Computed values

[HSE06+D3(BJ)] monoclinic Hf3VS2Se6 (Cm), isolated sheet, 2-layer stack: largest on-site spin moment = 1.192 μB